We ran RPBE//r²SCAN+rVV10 on the reaction PhPO3H2 → C6H6O3P* + H* (by O-H scission, with the H going to the surface's N; PhPO3H2 = phenylphosphonic acid) on pristine TiN(100) (slab cell with a surface area of 1.16 nm²) (remark: not checked against measurements) and found that its reaction energy (from the separated reactants to the adsorbed products) is -0.71 eV.

When the reaction TaCl5* + H* → TaCl4* + HCl* on Al-terminated Al3Ta(110) is calculated with RPBE//rev-vdW-DF2 (remark: this method puts whole depositions too far uphill; the program warned about an electronic state), the reaction energy (each species adsorbed separately) is 0.20 eV.

When the dissociation of Mo(N(CH3)2)2* into Mo(N(CH3)2)* and N(CH3)2* on Mo(111) is calculated with RPBE//rev-vdW-DF2 (remark: this method puts whole depositions too far uphill), the reaction energy (each species adsorbed separately) is 0.20 eV.

When CH3NH* → CH3* + NH* on the Si-terminated ZrSi2(021) surface (c < a < b) is calculated with rev-vdW-DF2 (remark: not checked against measurements), the reaction energy (each species adsorbed separately) is -0.79 eV.

When the decomposition of adsorbed Mo(NH3)F3 to adsorbed MoF3 and NH3 over the Mo/N-terminated (001) surface of β-Mo2N is calculated with rev-vdW-DF2 (remark: this method puts whole depositions too far uphill; the program warned about an electronic state), the reaction energy (each species adsorbed separately) is -0.12 eV.

When the reaction Si-O + HCl → Si-Cl + H-O of one molecule with one Si-O bond in Si2N2O with an amorphous structure (at a typical Si–O–Si linkage of 145°, breaking bond 1.6 Å, target Si bonded to 3 O and 1 N, leaving O to 2 Si) is calculated with rev-vdW-DF2 on r²SCAN+rVV10 geometries (remark: the same calculation in r2SCAN+rVV10 missed its lab check on reaction energies; a learned potential made the glass; other bonds change too; the attacked bond doesn't fully break), the reaction energy (from the free gas and the empty glass, negative if favourable) is 1.58 eV.

When the reaction Ru(Cp)* → Ru* + (Cp)* on Ru(0001) is calculated with rev-vdW-DF2 (remark: this method puts whole depositions too far uphill), the reaction energy (each species adsorbed separately) is -0.05 eV.

When the reaction AlHCl* → AlCl* + H* on W(110) is calculated with optB88-vdW//rev-vdW-DF2 (remark: this method puts whole depositions too far uphill), the reaction energy (each species adsorbed separately) is -0.13 eV.

When the reaction H2O* + Cl* → HCl* + OH* on Si-terminated Mo3Si(110) is calculated with optB88-vdW//rev-vdW-DF2 (remark: not checked against measurements), the reaction energy (each species adsorbed separately) is 0.56 eV.

When the reaction Hhfac → C5HO2F6* + H* (Hhfac = hexafluoroacetylacetone (enol)) on amorphous Si3N4 with 4.3 NH2 and 4.3 NH per 100 Å² of surface (slab cell with a surface area of 1.16 nm²) is calculated with rev-vdW-DF2//r²SCAN+rVV10 (remark: not checked against measurements; its edge-sharing tetrahedra may be unusually reactive; one patch of a glass that a learned potential made; the slab has a lower form), the reaction energy (from the separated reactants to the adsorbed products) is -1.25 eV.

When the reaction Cl* + H* → HCl(g) (recombinative desorption) at neighbouring atoms of two dimers in one row (Ge-Cl and Ge-H) on otherwise H-covered Si(001)-2×1, with its top three layers of Ge (lateral cell area of 2.36 nm²) is calculated with HSE06-D3(BJ)//r²SCAN+rVV10 (remark: not checked against measurements), the reaction energy (to the separated products) is 2.38 eV.

We ran HSE06-D3(BJ)//r²SCAN+rVV10 with a CCSD(T) cluster correction on the etch step (*Si)SiH(OH)2 + H(g) → *Si• + SiH2(OH)2(g) (H• breaking the last Si-Si back bond) on Si(111) with one H on each top Si atom (A = 1.15 nm² per surface cell) (remark: not checked against measurements) and found that its reaction energy (from the separated reactants to the separated products) is -0.95 eV, its reaction energy (from the separated reactants to the adsorbed products, before desorption) is -1.25 eV and its desorption energy of the gaseous product is 0.30 eV.

We ran rev-vdW-DF2 on the dissociation of adsorbed CHC to adsorbed CH and C on the Al termination of γ-TiAl(110) (remark: not checked against measurements) and found that its reaction energy (each species adsorbed separately) is -0.14 eV.

We ran HSE06-D3(BJ)//r²SCAN+rVV10 on the reaction [C5H13O2Si]* + Mo(PhEt)2 → [C5H13O2Si]Mo(PhEt)* + PhEt (Mo(PhEt)2 = bis(ethylbenzene)molybdenum) at a full inhibitor layer of trimethoxy(propyl)silane (bound by Si(nPr)(OMe)3 + H* → SiC5H13O2* + CH4O; 2.8 per nm²), less one molecule per cell, on amorphous SiO2 with 4.1 OH per nm² (1.45 nm² cell) (remark: not checked against measurements; one patch of a glass that a learned potential made; the slab has a lower form) and found that its reaction energy (from the separated reactants to the separated products) is 2.03 eV.

When scission of surface-bound CHC into surface-bound CH and a carbon adatom on Co(0001) is calculated with rev-vdW-DF2 (remark: not checked against measurements), the reaction energy (each species adsorbed separately) is 0.49 eV.

When CF2CCHC(CF2)O(a) → CFCCHC(CF2)O(a) + F(a) on the Al-terminated (001) face of θ-CuAl2 is calculated with rev-vdW-DF2 (remark: not checked against measurements), the reaction energy (each species adsorbed separately) is -1.93 eV.

We ran r²SCAN+rVV10 on the reaction Si-O + HBr → Si-Br + H-O of one molecule with one Si-O bond in organosilicate glass (SiCOH) in porous form (methyl:Si = 2:3, cell formula Si27C18O45H54) (scissile bond 1.63 Å, one site picked for low product energy, Si reaction center bound to 3 O and 1 C, departing O bound to 2 Si at 151° from the scissile bond) (remark: this method missed its lab check on reaction energies; the glass is a bond-switching model) and found that its reaction energy (from the free gas and the empty glass, negative if favourable) is -0.18 eV.

When bond scission in SiClCH3* giving CH3* and SiCl* on C49-TiSi2(021) terminated by Si atoms (lattice constants a < c < b) is calculated with rev-vdW-DF2 (remark: not checked against measurements), the reaction energy (each species adsorbed separately) is -0.44 eV.

We ran ωB97M-V//r²SCAN+rVV10 on the etch step *Al + *OH + HBr(g) → *Al-Br + H2O(g) (HBr turning OH into H2O) on a-Al2O3 with 7.2 OH/nm² (A = 1.11 nm² per surface cell) (remark: not checked against measurements; one patch of a glass that a learned potential made; other bonds change too; the surface is metastable, as it has a lower form) and found that its reaction energy (from the separated reactants to the separated products) is -0.25 eV and its reaction energy (from the separated reactants to the adsorbed products, before desorption) is -0.73 eV.

When the SiFN(CH3)2* → N(CH3)2* + SiF* step on Si-terminated RhSi(011), MnP prototype, with b < a < c is calculated with rev-vdW-DF2 (remark: not checked against measurements), the reaction energy (each species adsorbed separately) is 0.65 eV.

When the elementary step NH3* + * → NH2* + H* on Rh(211) is calculated with rev-vdW-DF2 (remark: not checked against measurements), the reaction energy (each species adsorbed separately) is -0.35 eV.

We ran rev-vdW-DF2//r²SCAN+rVV10 on the reaction [C2H5O]* + Ru(EtCp)2 → EtCp* + [C2H5O]Ru(EtCp) (Ru(EtCp)2 = bis(ethylcyclopentadienyl)ruthenium) at a full inhibitor layer of ethanol (bound by EtOH + OH* → C2H5O* + H2O; 4.1 per nm²), less one molecule per cell, on a-TiO2 (4.1 OH/nm²) (slab cell with a surface area of 1.46 nm²) (remark: not checked against measurements; one patch of a glass that a learned potential made; the separated products may be too high) and found that its reaction energy (from the separated reactants to the separated products) is 2.36 eV.

We ran RPBE//rev-vdW-DF2 on the decomposition of CNH2* to CNH* and H* on the Sc/Si-terminated (010) surface of ScSi indexed with c < a < b (remark: not checked against measurements; the program warned about an electronic state) and found that its reaction energy (each species adsorbed separately) is -0.69 eV.

We ran r²SCAN+rVV10 on the reaction [C2H3O2]* + Ru(EtCp)2 → EtCp* + [C2H3O2]Ru(EtCp)* (Ru(EtCp)2 = bis(ethylcyclopentadienyl)ruthenium) at a full inhibitor layer of acetic acid (bound by AcOH + OH* → C2H3O2* + H2O; 5.6 per nm²) on model native oxide of Cu: Cu2O(100), bridging OH coverage 5.6 per nm² (slab cell with a surface area of 1.43 nm²) (remark: not checked against measurements; a surface atom is drawn up, over an unknown barrier) and found that its reaction energy (from the separated reactants to the adsorbed products) is 3.33 eV.